PBEsol on HSE06 geometries predicts that a Cr dopant on an Al site in α-Al₂O₃ (space group #167) (charge -1, spin 2, about C1 symmetry, nucleus: Cr with 6 O at 1.97 to 2.20 Å, part of the defect and with the most spin) has a spin-up minus spin-down electron count in the atom's Voronoi cell of 3.547 electrons.

transition-state theory on RPBE with PBEsol's prefactor predicts that isolated Co(ads) at step B (triangular microfacet) of Ti(0001) (remark: the same calculation in r2SCAN+rVV10 missed its lab check on barriers; only a scale, as the barrier is under 3 kT) has a Γ_hop per path on the terrace at 400 °C of 1.6e+11 s⁻¹.